compound, space group, system, functional, net magnetic moment μ [μB/atom]
Mn₂Pd₅Sb, I4/mmm, -, vdW-DF-cx, 0.00
CuGeMn₂, P4/mmm, spins parallel, DFT (LDA), 1.22
BaIrK₂O₄, I4̄m2, -2% biaxial strain in the (001) plane, optB88-vdW, 0.00
Co₃Ge₃Pd₂, P3m1, -, r2SCAN+rVV10, 0.58
Mn5Fe2Ni7, P4/mmm, -, DFT-PBEsol, 2.01
Co₅IrTi₆, Immm, "+2% uniaxial strain along [010], other dimensions held", DFT-PBEsol, 0.41
D019 Fe₃Ga, P6₃/mmc, +1% uniaxial strain along [0001], DFT-r2SCAN, 1.80
Ni₃O₄Sr, Cmmm, on the lattice of SrCu3O4, r2SCAN-L, 0.25